Simulation summary

r²SCAN predicts that LiOsO₃ (lithium osmate) (space group No. 167) (+3% (0001) biaxial strain) has a unit-cell parameter a of 5.243 Å, a cell parameter along the c axis of 12.63 Å, a crystallographic density Dx of 8.123 g/cc, an average nearest-neighbor distance ⟨dNN⟩ of 1.957 Å, a shortest bond length from Li to its first coordination sphere of 1.982 Å and a d_max from Li to its first coordination shell of 1.982 Å. Experiment gives unstrained LiOsO3 (centrosymmetric R-3c) a = 5.07, c = 13.224 Å (300 K, neutron diffraction).
GGA-PBE gives Pt₃Ni₅Si₄ (space group No. 156) an electronic density of states near the Fermi level (within about 0.4 eV) of 0.419 states/eV per atom.
GGA-PBE predicts that a free-standing 2D crystal of Cd₂AsI has an average nearest-neighbor distance ⟨dNN⟩ of 2.709 Å, a z_max − z_min of the atomic positions of 4.138 Å, a unit-cell parameter a of 4.554 Å and an average distance from the I site to its 3 nearest neighbors of 3.045 Å.
GGA-PBEsol predicts that Ga₂CS (space group No. 156) has a bulk elastic modulus of 90 GPa.
GGA-PBEsol gives ZrNiGe₂ (space group No. 26) a volume of 16 A^3/atom.
rev-vdW-DF2 gives WTiMo₂S₈ (space group No. 187) an enthalpy of formation of -1.1 eV per atom.
PW91 gives half-Heusler ScNiBi (space group No. 216) a VRH shear modulus G of 53.41 GPa, an E_Hill of 133.9 GPa, an elastic constant C11 of 167.3 GPa, an elastic constant C12 of 52.09 GPa and an elastic constant C44 of 50.77 GPa.
GGA-PBE predicts that Mo₂CoPdSi₂ (space group No. 166) (in the unit cell of Mo₂CoNiSi₂) has an electronic density of states near the Fermi level (within about 0.2 eV) of 0.709 states/eV per atom.
GGA-PBE gives Ti₅SnN₆ (space group No. 12) (remark: without LO-TO splitting) a highest Γ-point phonon frequency of 571 cm⁻¹.
GGA-PBEsol gives WMo₂ (space group No. 164) (+0.5% (0001) biaxial strain) (remark: without LO-TO splitting) a highest Γ-point phonon frequency of 237 cm⁻¹.
DFT-LDA gives PtNi₃Si₄ (space group No. 26) (uniaxially strained by +2% along [100]) an electronic density of states near the Fermi level (within about 0.4 eV) of 0.268 states/eV per atom.
PET-MAD-S 1.6 (machine-learned potential) predicts that Ta5TiC6 (space group Cmmm) (-0.75% uniaxial strain along [100]) has a volume of 11 A^3/atom.